First-principles data

When the reaction O-H* + Ru(cymene)(chd) → O-Ru(chd)(cymene·H)* (Ru(cymene)(chd) = (1,3-cyclohexadiene)(p-cymene)ruthenium) at a full inhibitor layer of (dimethylamino)trimethylsilane (bound by SiMe3(NMe2) + H* → SiC3H9* + C2H7N; 2.8 per nm²), less one molecule per cell, on amorphous SiO₂ with 4.1×10¹⁴ OH/cm² (surface cell area 1.45 nm², p = 10 Pa) is calculated with transition-state theory on ωB97M-V//r²SCAN+rVV10 (remark: not checked against measurements; one patch of a glass that a learned potential made; the product can fall back, so it assumes a further step that takes 1 s; the slab has a lower form; with estimated vibrations), the log10 of the net rate per site in s⁻¹, ignoring competing reactions (150 °C) is -22.3, the log10 of the net rate per site in s⁻¹, ignoring competing reactions (250 °C) is -19.9 and the log10 of the net rate per site in s⁻¹, ignoring competing reactions (350 °C) is -19.3.